DFT results

HSE06 ΔSCF on r2SCAN+rVV10 geometries predicts that an F atom (bonded to Mo; accepting an H bond from N, accepting an H bond from O; one of 4 alike) of intact adsorbed MoF6 on aminated (001) surface of monoclinic HfO2 with 3.8 bridging NH2 and 3.8 bridging OH groups per nm² (coverage 0.95 per nm²) (remark: not checked against measurements; the surface is metastable, as it has a lower form; at best metastable, as a reacted form is lower) has a F 1s core-level shift (CLS) from the line of F bound to Mo in gas-phase MoF6 of -3.61 eV.
r2SCAN ΔSCF on r2SCAN+rVV10 geometries gives an F atom (bonded to Si, and to Zr of the surface; one of 2 alike) of intact adsorbed SiF4 on hydroxylated m-ZrO2(-111) at a bridging OH coverage of 4.5 nm⁻² (coverage 0.75 per nm²) (remark: not checked against measurements; a bond of the surface opens) a F 1s core-level shift (CLS) from the line of F bound to Si in gas-phase SiF4 of -4.41 eV, an initial-state term of ΔEB(F 1s) relative to F attached to Si in SiF4 gas of -2.13 eV and an electronic relaxation part of the fluorine 1s XPS shift, referenced to F attached to Si in SiF4 vapour of -2.28 eV.
PBEsol ΔSCF on r2SCAN+rVV10 geometries predicts that an F atom (in F4Mo; bonded to Mo, and to Ta of the surface; one of 4 alike) of reacted MoF6 (split into F4Mo (on Ta) and 2 × F (on Ta)) on Ta(110) (clean surface) (coverage 0.81 per nm²) (remark: not checked against measurements; other products may be lower) has a F 1s BE shift (after adding the work function of the surface without adsorbates, reference: F attached to Mo in MoF6 vapor) of -3.55 eV.